[r²SCAN] ThCr2Si2-type TbIr2Si2(0 0 1) surface, outermost layer a half-occupied layer of Tb, subsurface Si: WF = 2.84 eV
[r²SCAN] Ir5Sn7(1 0 1) surface in I4mm, outermost layer a half-occupied layer of Sn, subsurface Ir: WF = 4.55 eV
[r²SCAN] ZnPt2AuO6 in Cmmm, (021) surface, ending in 2 O over O: WF = 6.18 eV
[r²SCAN] Ni9AlB8 in Cmcm, (111) surface, ending in Ni (out of Ni3B2) over Ni: WF = 5.03 eV